Computed values

* Zn2Br2ClF [Cmc21]: HSE06 calculated direct band gap 4.01 eV, calculated E_gap with SO coupling 4.00 eV, ρ_calc 3.25 g/cm3, formation energy with respect to competing phases 63 meV atom⁻¹
* cubic beryllium tungstate (BeWO4) [#216]: HSE06 calculated direct band gap 6.62 eV